Relaxed structures from a DFT study of a Ga vacancy near the interface of SiO2 on GaN(1-100)

They can include metastable forms and reference structures, such as a clean host or a free molecule. Learned potentials proposed many of the starting structures, and made any amorphous part.

A periodic cell (Ga159H8N160O140Si70, charge +3), relaxed in HSE06:
537
Lattice="12.7344 10.3688 0 -12.7344 10.3688 0 -0.7418 0.9081 25.2844" pbc="T T T"
Ga -5.558 13.073 0.28
N -1.846 4.895 0.383
N -1.874 15.319 0.391
Ga -1.844 2.781 0.585
N 4.567 4.829 0.627
Ga 1.438 8.006 0.569
N -1.86 9.669 0.581
N 10.854 9.937 0.644
N 1.481 9.986 0.578
N -11.245 10.098 0.565
N -5.075 14.919 0.613
N 4.525 15.195 0.631
Ga -1.825 18.316 0.612
Ga 1.365 18.453 0.571
Ga 1.379 2.814 0.704
N -5.049 4.621 0.703
N 1.415 4.754 0.683
Ga 7.736 8.047 0.693
Ga 1.426 13.156 0.665
N 1.356 15.084 0.667
Ga -5.124 7.861 0.786
Ga -8.226 8.043 0.814
Ga 4.562 8.055 0.801
N -8.079 10.019 0.798
N 4.628 10.006 0.817
Ga 4.576 13.236 0.798
N -5.069 9.854 0.93
N 7.705 10.016 0.903
Ga 7.711 13.062 0.946
Ga -8.213 13.273 0.87
Ga -1.776 7.745 1.068
Ga -0.327 15.805 1.399
Ga -0.219 0.264 1.482
Ga -0.2 5.364 1.532
Ga -0.153 10.525 1.478
Ga -3.377 15.709 1.46
N -0.248 2.24 1.574
Ga -3.453 5.316 1.597
Ga 6.181 5.434 1.634
Ga 2.981 5.491 1.613
Ga 2.916 15.85 1.592
N -3.431 17.694 1.614
N -0.191 17.785 1.551
N -0.093 7.307 1.659
N 2.925 7.421 1.677
N 6.155 7.367 1.678
Ga -3.381 10.071 1.659
Ga -9.745 10.633 1.683
Ga 3.003 10.641 1.689
Ga 9.356 10.611 1.716
O -0.041 12.404 1.682
N -9.771 12.588 1.676
N 2.974 12.585 1.684
N 9.403 12.584 1.722
Ga 6.099 15.746 1.678
N 2.88 17.803 1.663
N -6.666 7.322 1.761
N -3.473 7.291 1.761
Ga 6.149 10.641 1.832
N -6.593 12.554 1.8
N 6.096 12.582 1.836
Ga -6.589 10.621 1.864
N -0.216 9.946 3.35
N -0.24 15.142 3.304
Ga -0.23 2.807 3.442
N -3.396 4.774 3.45
N -0.23 4.772 3.381
N 2.975 4.801 3.434
Ga 9.34 7.989 3.437
Ga -0.199 13.21 3.417
N -3.405 15.145 3.377
N 2.953 15.176 3.426
Ga -0.21 18.393 3.387
N -0.202 20.365 3.356
Ga -3.372 2.813 3.544
Ga 2.969 2.848 3.519
Ga -0.157 7.986 3.508
Ga 2.953 8.024 3.512
Ga 6.155 8.007 3.519
N -3.375 9.932 3.507
N -9.76 9.981 3.485
N 2.961 9.977 3.491
N 9.35 9.95 3.513
Ga 2.963 13.22 3.503
N -6.58 15.173 3.467
N 6.132 15.156 3.512
Ga 2.917 18.387 3.503
Ga -3.424 7.91 3.619
Ga -6.623 7.979 3.58
N -6.584 9.937 3.616
N 6.143 9.953 3.601
Ga -6.563 13.241 3.564
Ga 6.135 13.206 3.621
Ga -3.388 13.33 3.808
N -1.783 12.531 4.332
Ga -1.77 15.816 4.314
Ga 1.335 15.8 4.327
N -1.779 2.182 4.419
N 1.365 2.202 4.376
Ga -4.998 5.395 4.427
Ga -1.789 5.394 4.384
Ga 1.368 5.412 4.37
Ga 4.551 5.443 4.404
N -8.233 7.38 4.447
N -1.767 7.36 4.414
N 1.384 7.365 4.442
N 4.544 7.384 4.42
N 7.761 7.38 4.411
Ga -11.381 10.612 4.371
Ga -1.755 10.572 4.379
Ga 1.365 10.619 4.375
Ga 10.962 10.591 4.381
N -4.962 12.54 4.43
N -8.167 12.572 4.425
N 1.347 12.568 4.38
Ga -4.991 15.827 4.382
Ga 4.519 15.801 4.417
N -1.785 17.749 4.358
N 1.33 17.75 4.399
N -5.019 7.352 4.479
Ga -8.203 10.615 4.468
Ga -4.98 10.581 4.465
Ga 4.539 10.613 4.463
Ga 7.767 10.595 4.455
N 4.521 12.566 4.46
N 7.765 12.556 4.451
Ga 1.363 2.826 6.231
N -1.799 4.781 6.217
N 1.367 4.783 6.202
N 4.562 4.791 6.228
N -11.366 9.971 6.202
N -1.785 9.962 6.205
N 1.364 9.967 6.202
N 10.95 9.961 6.212
Ga 1.37 13.208 6.224
N -4.975 15.149 6.206
N -1.806 15.147 6.157
N 1.353 15.159 6.174
N 4.546 15.159 6.242
Ga -1.784 18.378 6.221
Ga 1.357 18.383 6.246
Ga -1.797 2.82 6.256
N -4.982 4.778 6.251
Ga -8.212 8.012 6.291
Ga -4.999 8.001 6.318
Ga -1.772 8.002 6.279
Ga 1.386 8.012 6.283
Ga 4.55 8.015 6.274
Ga 7.757 8.015 6.261
N -8.191 9.966 6.27
N -4.973 9.959 6.27
N 4.541 9.963 6.269
N 7.756 9.962 6.271
Ga -8.182 13.209 6.264
Ga -4.991 13.206 6.311
Ga -1.779 13.204 6.26
Ga 4.546 13.206 6.283
Ga 7.76 13.19 6.287
N -9.776 12.561 7.136
N -0.216 12.552 7.137
N 2.943 12.559 7.145
Ga -3.38 15.793 7.144
Ga -0.221 15.797 7.138
Ga 2.938 15.799 7.143
N -3.37 17.738 7.141
N -0.214 2.186 7.154
Ga -3.384 5.412 7.175
Ga -0.213 5.418 7.167
Ga 2.957 5.426 7.151
N -6.609 7.374 7.185
N -3.372 7.371 7.165
N -0.192 7.374 7.212
N 2.963 7.378 7.208
N 6.151 7.374 7.161
Ga -9.793 10.604 7.168
Ga -6.594 10.598 7.173
Ga -3.371 10.599 7.165
Ga -0.201 10.596 7.163
Ga 2.949 10.606 7.168
Ga 6.147 10.603 7.167
Ga 9.362 10.6 7.16
N -6.579 12.556 7.158
N -3.377 12.559 7.156
N 6.154 12.56 7.164
N 9.353 12.557 7.184
Ga -6.573 15.798 7.156
Ga 6.148 15.788 7.17
N -0.213 17.744 7.188
N 2.931 17.751 7.203
Ga -0.208 20.967 7.158
Ga -0.224 2.829 8.989
N -3.384 4.781 9.003
N -0.219 4.788 8.995
N 2.956 4.789 8.971
Ga -6.605 8.01 9.03
Ga -3.365 8.011 9.009
Ga 6.144 8.012 9.011
N -9.78 9.967 8.987
N -6.591 9.962 8.983
N -3.382 9.969 8.981
N -0.207 9.96 8.982
N 2.954 9.965 8.986
N 6.143 9.961 8.979
N 9.353 9.967 8.981
Ga -9.773 13.2 8.973
Ga -6.575 13.207 9.005
Ga -3.392 13.203 9.025
Ga -0.224 13.202 8.984
Ga 2.959 13.202 8.975
Ga 6.161 13.204 9.001
Ga 9.34 13.198 9.032
N -3.383 15.149 8.975
N -6.563 15.158 8.983
N -0.227 15.156 8.97
N 2.947 15.159 8.964
N 6.162 15.158 8.995
Ga -3.363 18.381 8.985
N -0.206 20.329 8.981
Ga -0.175 8.011 9.077
Ga 2.961 8.021 9.072
Ga -0.186 18.382 9.054
Ga 2.944 18.39 9.067
N -1.801 2.197 9.937
N 1.37 2.175 9.855
Ga -4.973 5.401 9.943
Ga 4.558 5.437 9.881
Ga 1.372 5.45 9.918
N -4.975 7.357 9.862
N 7.767 7.355 9.852
Ga -11.359 10.577 9.937
Ga -8.188 10.59 9.915
Ga -4.999 10.621 9.879
Ga -1.788 10.605 9.91
Ga 1.38 10.576 9.939
Ga 4.551 10.59 9.911
Ga 7.737 10.62 9.873
Ga 10.946 10.605 9.909
N 1.365 12.541 9.851
N 4.562 12.55 9.864
N -8.169 12.551 9.867
N -4.994 12.578 9.943
N -1.803 12.565 9.924
N 7.737 12.577 9.948
Ga -4.965 15.773 9.935
Ga -1.807 15.781 9.942
Ga 1.365 15.821 9.904
Ga 4.547 15.805 9.882
N -1.784 17.732 9.94
Ga -1.804 5.407 9.96
N -8.196 7.387 9.983
N -1.78 7.364 9.952
N 4.555 7.386 9.979
N 1.405 7.396 10.081
N 1.39 17.764 10.071
Ga 1.372 2.87 11.639
Ga 7.776 8.035 11.642
Ga 1.378 13.236 11.636
N 1.36 4.833 11.722
N 4.56 4.801 11.676
Ga -4.964 8.035 11.652
N -8.203 9.957 11.727
N -5.014 9.98 11.669
N -1.787 9.951 11.715
N 4.534 9.956 11.723
N 7.722 9.978 11.664
N 10.95 9.951 11.717
Ga -8.183 13.214 11.674
Ga 4.554 13.21 11.671
N 1.361 15.197 11.704
N 4.556 15.167 11.676
Ga -1.794 2.845 11.782
N -4.955 4.773 11.791
N -1.828 4.794 11.802
Ga -1.774 8.003 11.781
N -11.349 9.928 11.751
N 1.384 9.928 11.754
Ga -5.022 13.202 11.821
Ga -1.795 13.217 11.771
Ga 7.711 13.2 11.818
N -4.944 15.143 11.791
N -1.828 15.163 11.785
Ga -1.773 18.374 11.77
Ga -8.164 8.022 11.855
Ga 4.58 8.023 11.852
Ga 1.417 8.011 12.029
Ga 1.409 18.38 12.018
N -9.79 12.597 12.512
N 2.95 12.587 12.511
N -0.166 2.141 12.607
N -6.486 7.333 12.608
N 6.256 7.332 12.603
N -3.413 7.422 12.642
Ga -3.407 10.579 12.591
Ga 9.326 10.58 12.586
N -3.395 12.512 12.63
N -0.168 12.515 12.596
N 9.337 12.513 12.635
Ga -6.587 15.748 12.648
N -3.41 17.796 12.638
Ga 2.986 5.414 12.664
Ga -6.602 10.547 12.669
Ga -0.204 10.549 12.685
Ga 6.137 10.545 12.663
Ga -9.778 10.617 12.716
Ga 2.962 10.61 12.715
N -6.642 12.509 12.733
N 6.093 12.507 12.723
Ga -0.213 15.739 12.737
Ga 6.141 15.746 12.652
Ga 2.98 15.771 12.658
Ga -0.201 20.91 12.69
Ga -3.399 5.442 12.797
Ga -0.216 5.364 12.759
Ga -3.385 15.82 12.801
N -0.239 7.323 12.908
N -0.243 17.689 12.898
N 3.107 7.375 13.107
N 3.098 17.732 13.097
H -3.356 12.781 13.614
H 9.363 12.781 13.619
Si 0.031 2.747 14.244
O -0.21 4.324 14.249
O 2.867 4.447 14.157
O -6.632 9.537 14.184
O 6.102 9.533 14.178
O -3.567 9.768 14.182
O 9.159 9.775 14.179
H -9.86 10.28 14.195
H 2.884 10.259 14.194
Si 0.036 13.135 14.226
Si -9.855 13.231 14.156
Si 2.891 13.216 14.158
O -0.164 14.716 14.231
O -6.765 14.78 14.17
O 2.876 14.799 14.15
O 5.967 14.778 14.172
Si -3.511 18.552 14.248
Si -6.359 7.968 14.256
Si 6.383 7.965 14.25
Si -3.514 8.176 14.253
O -0.243 9.625 14.256
Si -6.999 13.215 14.337
Si 5.754 13.207 14.33
O -0.208 19.973 14.256
Si -0.585 8.087 14.51
Si -0.577 18.441 14.511
O -3.314 5.048 14.568
O -3.217 15.458 14.578
O 1.501 2.293 14.777
O 1.498 12.646 14.757
O -8.481 12.716 14.805
O 4.272 12.707 14.81
O -7.525 7.087 14.94
O 5.219 7.08 14.936
Si 3.65 7.501 14.895
O -4.903 7.602 14.886
O 7.838 7.599 14.879
O -2.125 7.749 14.931
Si 3.633 17.854 14.877
O -2.123 18.135 14.929
O -1.126 12.351 15.027
O -1.069 1.89 15.055
O 6.686 12.561 15.443
O -6.131 12.565 15.496
O -9.061 8.925 15.662
O 3.727 8.93 15.703
O 2.861 6.473 15.85
O 0.181 7.421 15.754
O 2.859 16.819 15.834
O 0.166 17.747 15.754
Si -3.393 4.72 16.135
Si -3.362 15.161 16.15
O -4.834 14.583 16.43
O -2.42 3.498 16.512
O -4.868 4.219 16.543
Si -1.391 2.296 16.581
Si -1.358 12.751 16.571
O -2.326 14.01 16.624
Si 7.244 13.145 16.838
Si -5.447 13.168 16.818
O -4.429 11.967 17.074
O -3.022 5.857 17.216
O 8.229 11.951 17.22
O 0.078 13.141 17.18
O -0.021 2.783 17.267
Si -8.848 9.184 17.263
Si 3.935 9.182 17.309
O -3.176 16.328 17.253
Si 0.132 7.63 17.369
O 10.756 11.434 17.436
O -1.921 11.497 17.417
Si 0.114 17.944 17.373
Si 2.794 6.441 17.478
Si 2.804 16.796 17.463
O 0.481 9.19 17.585
O -9.942 10.315 17.645
O 0.421 19.516 17.583
O 2.859 10.336 17.679
O 1.25 6.601 17.934
O 1.264 16.945 17.926
O -9.111 7.736 17.953
O 3.618 7.738 17.985
O -7.446 9.646 17.96
O 5.321 9.615 18.05
Si -3.359 11.527 18.148
O -6.309 13.445 18.144
O 6.225 13.378 18.052
O 3.473 15.498 18.148
O 3.45 5.132 18.154
O -1.238 7.386 18.166
O -1.23 17.644 18.191
Si 9.365 11.572 18.253
Si -11.297 10.004 18.477
Si 1.493 10.042 18.491
Si -2.589 6.605 18.561
Si -2.632 16.979 18.622
O -3.732 10.085 18.68
Si 0.464 12.93 18.729
Si 0.441 2.532 18.79
O 9.008 10.186 18.916
O 1.718 3.423 19.034
O -3.825 7.553 18.982
O -11.963 11.347 19.026
O 0.828 11.393 19.022
O 1.682 13.869 19.053
O -3.747 18.014 19.154
Si 3.14 4.036 19.308
O -3.335 12.64 19.33
O 9.485 12.778 19.337
Si 3.117 14.451 19.336
O -8.51 13.224 19.374
Si -7.083 9.877 19.542
Si -6.937 12.954 19.532
Si 5.747 12.974 19.528
O 4.167 13.249 19.491
Si 5.659 9.88 19.639
O -0.771 13.415 19.638
Si -4.178 8.938 19.692
O 1.872 9.101 19.733
O 1.858 19.427 19.697
O -0.697 3.032 19.807
O -6.632 11.404 19.773
O 6.042 11.433 19.847
O -2.284 5.766 19.94
Si 8.584 9.005 19.899
O -2.372 16.022 19.928
O -5.771 9.009 19.993
O 6.97 9.04 20.122
Si -2.087 12.841 20.338
Si -2.081 2.543 20.452
O -8.382 9.63 20.494
O 4.35 9.585 20.578
O 6.479 13.829 20.708
O 3.112 4.678 20.788
Si -9.773 8.851 20.832
O -1.69 11.332 20.777
O 3.05 15.146 20.784
O 3.372 7.239 20.903
Si 2.962 8.784 20.855
O -6.341 13.712 20.852
O -3.213 9.121 21.018
O 10.889 11.421 20.989
O 3.375 17.689 20.966
O -4.561 5.441 21.18
Si -2.954 5.243 21.314
O 5.477 5.75 21.329
O 9.47 9.196 21.261
Si -2.965 15.49 21.337
O -4.588 15.645 21.256
O 5.454 16.172 21.269
O -2.555 3.686 21.509
Si 3.865 5.869 21.528
Si -1.9 9.935 21.515
O -2.564 13.909 21.453
Si 6.715 15.188 21.53
Si 3.852 16.293 21.535
O -0.59 8.981 21.64
Si -6.048 15.087 21.622
O -0.617 19.499 21.747
Si -1.977 20.401 21.799
O 2.099 9.06 22.2
O -10.59 9.267 22.157
O -2.409 6.047 22.706
Si 0.597 9.25 22.748
O -2.413 16.211 22.706
Si 0.644 19.757 22.758
O -2.166 10.445 23.038
O 3.429 5.776 23.107
O 0.336 10.83 23.104
O -12.293 10.98 23.085
O 3.408 16.168 23.107
O 6.761 15.038 23.157
O 10.623 10.568 23.317
O -6.038 14.983 23.294
O 8.239 11.07 23.833
O 2.654 11.227 23.831
O -4.574 10.401 23.869
O -7.202 11.1 23.88
O 5.445 11.079 23.885
O -10 11.623 23.859
O -4.5 17.078 23.884
O -4.557 6.685 23.952
Si -2.974 6.628 24.097
O -7.167 6.759 24.113
O 5.579 6.847 24.075
O 0.382 8.402 24.125
Si -2.872 16.962 24.096
O 0.577 18.886 24.113
Si -5.883 5.834 24.249
Si -3.057 10.02 24.224
Si 1.127 11.615 24.238
N -2.506 13.039 24.158
Si -5.839 16.324 24.213
O -2.365 18.471 24.243
Si 3.998 6.617 24.349
Si 9.761 11.466 24.289
Si -11.595 11.782 24.251
N -1.806 13.865 24.26
O -2.674 2.677 24.368
O 0.763 2.958 24.36
O -2.734 8.317 24.444
O 0.806 13.166 24.385
Si 3.98 16.975 24.364
O -9.258 8.105 24.527
O 3.404 8.075 24.548
H 6.962 8.772 24.461
Si 6.876 11.551 24.538
Si -8.568 11.733 24.527
Si 4.047 11.666 24.49
O 4.061 13.257 24.542
H -5.86 8.55 24.577
Si -5.733 11.297 24.553
O -5.228 12.81 24.741
O 6.941 13.124 24.664
O -8.186 13.331 24.672
H 0.686 5.987 24.999
H 0.649 16.296 24.976
